Calculations on Ni5Si3 in P63/mcm (temperature: 900, phases: crystal) with r2SCAN meta-GGA yield a mean atomic volume of the crystalline phase from first-principles MD at 900 K of 11.53 Å3/atom.